Calculated properties

1. solid Co(C7H10N2)2(C8H5F3NO)2 (C7H10N2 has SMILES CN(C)c1ccncc1, C8H5F3NO has SMILES [O-]C(=Cc1ccccn1)C(F)(F)F), molecular crystal, space group P-1, 1 formula unit per primitive cell: r2SCAN+rVV10//rev-vdW-DF2 (remark: the same calculation in rev-vdW-DF2 missed its lab check on differences between like compounds; a free molecule has an imaginary mode) sublimation enthalpy at 298 K 241.8 kJ/mol
2. In-Ga-Zn oxide (amorphous, 5:1:6 metal atomic ratio), In atom (with a share of the trapped electrons; neighbours O at 2.12, 2.15 and 2.20 Å; nearest metal Zn at 2.60 Å; 1.27 Å from the defect) at an O vacancy (charge 0; the missing O was bonded to 1 In and 2 Zn; nearest metals In at 1.3 Å, Zn at 1.7 Å, Zn at 2.7 Å, Zn at 2.8 Å and Zn at 3.2 Å): LAK on r2SCAN geometries (remark: such values missed their lab check, which had only other elements; a learned potential made the glass; includes a lasting rearrangement of the glass) quadrupole coupling C_Q of ¹¹⁵In -321 MHz, field-gradient asymmetry η 0.41
3. hydroxylated (001) surface of anatase TiO2 with 4.7 terminal OH groups per nm², surface O atom (bonded to H and Ti, and to Ga of the adsorbate; donating an H bond to O; 0.1 Å below the adsorbate-free surface's top heavy atom) beside intact adsorbed GaMe3, coverage = 0.78/nm2: PBEsol ΔSCF on r2SCAN+rVV10 geometries (remark: its lab check passed, but had no case like this; the real surface's full reconstruction is left out) core-level O 1s binding energy (from the vacuum level of the adsorbate-free surface, calibrated to one measured line) 536.52 eV, core-level O 1s binding-energy shift (relative to the substrate's own line) 0.83 eV
4. amorphous oxide of In and Ga in the atomic ratio 2:1, Ga atom (bonded to 4 O; 2.44 Å from the defect) at an O vacancy (charge +2; the missing O was bonded to 2 In and 1 Ga; nearest metals In at 2.0 Å, In at 2.1 Å, Ga at 2.4 Å, In at 2.9 Å and Ga at 3.4 Å): r2SCAN (remark: such values missed their lab check; a learned potential made the glass; includes a lasting rearrangement of the glass) quadrupole coupling C_Q of ⁷¹Ga 17.5 MHz, field-gradient asymmetry η 0.76